First-principles data

* NaLiPb2S3 in Cm, monoclinic: PET-MAD-S 1.6 (machine-learned potential) (remark: doubtful: the cell and its end members may not have kept one structure) energy of mixing from Na2Pb2S3 and Li2Pb2S3 in the C2/m structure 17.34 meV/atom